Simulation summary

Formula, System, Method, Remark, a_iso(²⁷Al) [MHz], b(²⁷Al) = (A∥ − A_iso)/2 [MHz]
wurtzite AlN, "boron-for-aluminum substitution neighboring a boron-for-aluminum substitution (BAl–BAl), charge -1, spin 1/2, about C1 symmetry, nucleus: Al with 4 N at 1.88 to 2.01 Å, 3.18 Å from the atom with the most spin", DD-PBE0 on HSE06 geometries, this charge is never the stable one; the isotropic part lacks core polarization, 83.0, 3.11
corundum (Al₂O₃), "tantalum at an interstitial site (Taᵢ), charge -1, spin 1, about C1 symmetry, nucleus: Al with 6 O at 1.82 to 1.98 Å, 5.03 Å from the atom with the most spin", DD-PBE0 on HSE06 geometries, this charge is never the stable one; the ground state is unsure; the isotropic part lacks core polarization, 9.28, 0.63